Calculated properties

Compound, Symmetry, Method, Formation energy [eV per atom], observed
trigonal TlZr2B3, P-3m1, r2SCAN, -0.8, -
Re2O7, P21/c, r2SCAN, -1.6, "Re2O7 (P212121): formation enthalpy -1263 kJ/mol, or -1.454 eV/atom (298 K)"
monoclinic Nb2Sn2O7, Pc, r2SCAN, -2.3, -
triclinic Zr15CrO7N17, P1, r2SCAN, -2.2, -
NiMn3Mo2N6, P-3m1, r2SCAN, -0.5, -
rhombohedral MoYS3, R-3, r2SCAN, -1.4, -
MnCo6Ir2, P-31m, r2SCAN, 0.0, -
orthorhombic NbO5As, Pnma, r2SCAN, -2.1, -
monoclinic Bi3SbS6, Cm, r2SCAN+D4, -0.4, -
Mn2GeO4, Imma, r2SCAN+U, -2.0, -
orthorhombic InAgSeS, I2_12_12_1, HSEsol, -0.5, -
K2Hf(AsO4)2, P-3, r2SCAN, -2.2, -
Cs8Zr4Ti12O35Te, P1, r2SCAN, -3.1, -
monoclinic NbNaRb2F6, P2_1/c, r2SCAN, -3.1, -
rhombohedral Ta2Sc2NaN5, R-3m, r2SCAN+rVV10, -1.6, -
Ti2Co2GeTe, I-42d, r2SCAN, -0.6, -
tetragonal In2P3N7, P-42_1m, r2SCAN, -0.4, -
Ba2BiInS5, Cmc21, r2SCAN+rVV10, -1.5, -
GaZr4N4, R3m, r2SCAN, -1.6, -
tetragonal Ga2Fe5Sb2, P4_2/m, r2SCAN, 0.2, -
cubic Li3SbO4, I-43m, r2SCAN, -2.0, -
monoclinic Nb4Cu4BiLiCs10Te20, C2, r2SCAN+rVV10, -0.8, -
orthorhombic Al3GaO6, Pna2_1, r2SCAN, -3.0, -
orthorhombic LiSi2N3, Pbcn, r2SCAN, -1.3, -
rhombohedral Ga6La4IF, R3m, r2SCAN+rVV10, -1.3, -
tetragonal Sc31BaS32, P4mm, r2SCAN, -2.1, -
monoclinic RuTiGa14Bi8O36, P2, r2SCANh, -1.8, -
orthorhombic CuLiO2, Cmcm, r2SCAN, -1.2, -
orthorhombic Zn3Cd2O5, Pna2_1, r2SCAN, -1.5, -
orthorhombic Lu2SrS4, Cmcm, r2SCAN+rVV10, -2.4, -
triclinic MoNb5Ag4O15F5, P1, r2SCAN+rVV10, -2.4, -
monoclinic BaMnP2O8, C2/m, r2SCAN+U, -2.6, -